DFT results

Within LDA (VWN), CoNiGeSi (Pmm2) is found to have a density of states within about 0.4 eV of the Fermi level of 0.537 states/eV per atom.
Within GGA-PBE, ZrMoN₂ (P6̄m2) is found to have a density of states within about 0.4 eV of the Fermi level of 0.290 states/eV per atom.